First-principles data

PBEsol ΔSCF on r2SCAN+rVV10 geometries run on clean W(110) surface, surface W atom (bonded to H and 10 W, and to 2 C of the adsorbate; 0.1 Å above the adsorbate-free surface's top heavy atom) beside intact adsorbed acetylacetone (enol), surface coverage 0.88 nm⁻² (remark: its lab check passed, but had no case like this) finished: E_B(W 4f7/2) (E_F = 0, calibrated to one experimental line) = 31.31 eV, XPS chemical shift of W 4f7/2 from the substrate component = -0.08 eV